Simulation summary

the reaction N2H4* → 2 NH2* on Ru(10-15) precovered with 1.2 dmbd per nm² (1.69 nm² cell, dmbd: 2,3-dimethylbutadiene) was studied in RPBE//rev-vdW-DF2 (remark: any barrier to entering the layer is left out), where its transition-state energy referenced to the vapour-phase reactant equals -0.54 eV. Within rev-vdW-DF2, the reaction HCOOH* → CHOH* + O* on Mo(110) precovered with 5.3 I per nm² (1.12 nm² cell) (remark: this method missed its lab check on clean surfaces' barriers; any barrier to entering the layer is left out) is found to have a transition-state energy referenced to the vapour-phase reactant of -0.68 eV.